DFT results

CuAgAu2In2Al2Te8 [No. 5] by PBEsol+U (remark: doubtful: it includes the strain energy of another functional's geometry) → energy of mixing from CuAuInAlTe4 and AgAuInAlTe4 in the I-4 structure 2.148 meV/atom